Calculated properties

Crystal; Theory; Remark; Log10 of the rate constant in cm³ molecule⁻¹ s⁻¹ (100 °C, high-pressure limit); Log10 of the rate constant in cm³ molecule⁻¹ s⁻¹ (200 °C, high-pressure limit); Log10 of the rate constant in cm³ molecule⁻¹ s⁻¹ (300 °C, high-pressure limit); Log10 of the rate constant in cm³ molecule⁻¹ s⁻¹ (400 °C, high-pressure limit)
the gas-phase protolysis WO(NH2)3Cl + NH3 → WO(NH2)4 + HCl; transition-state theory with Eckart tunneling on r²SCAN-D4//ωB97X-D3(BJ); the same calculation in ωB97M-V missed its lab check on rates; -23.0; -20.1; -18.3; -17.3